First-principles data

PBEsol predicts that GaAlB2P4 in Pm (-1.6% biaxial strain in the (100) plane) has a strain-induced change in total energy of 6.918 meV atom⁻¹ and an average in-plane normal stress (+ tensile, − compressive) of -4.504 GPa.
r2SCAN+D3(BJ) predicts that K2PRb in Fm-3m has an average volume per atom of 30.5 Å^3/atom.
TM predicts that AlCuPd2 in P4/mmm has a DOS within ~0.2 eV of EF of 0.190 states/eV per atom and a mean Fermi speed of 7.068 10⁵ m/s.
r2SCAN predicts that ScCu2Ga in P4/mmm has a basal-plane ρλ of 12.31 10⁻¹⁶ Ω m² and a ρλ figure of merit for c-axis transport of 14.06 10⁻¹⁶ Ω m².
PBEsol gives CdNY3 in Pm-3m a direction-averaged ωp of 2.238 eV, a ⟨ρλ⟩ (orientational average) of 27.02 10⁻¹⁶ Ω m², a Poisson's ratio from the Hill-averaged bulk and shear moduli of 0.212, a longitudinal sound velocity vl (polycrystalline) of 5.346 km/s, an aggregate shear-wave velocity VS of 3.231 km/s and a ΘD (elastic) of 381.3 K.
r2SCAN predicts that AlLuS6Y2 in R3 (on the lattice of Y2ScAlS6) has a total (electronic + ionic) dielectric constant of 15.2.
r2SCAN gives Ag2AuMg4 in R-3m a calculated density of 6.176 g cm⁻³, an average nearest-neighbor distance of 2.787 angstrom, a lattice constant a of 4.624 angstrom, a c of 22.21 angstrom and a mean bond length between the Au site and its 14 nearest neighbours of 3.003 angstrom.
PBEsol predicts that La2Pt4ZnAg3 in C222 (-2% biaxial strain in the (100) plane) (remark: without LO-TO splitting) has an ω_max(Γ) of 210 cm⁻¹.